Calculated properties

At the DFT (PBEsol) level, SrS2O (Aea2, No. 41) (remark: doubtful: the cell and its end members may not have kept one structure) shows a ΔE_mix vs. Aea2 SrS3 and Aea2 SrO3 of 97.35 meV atom⁻¹.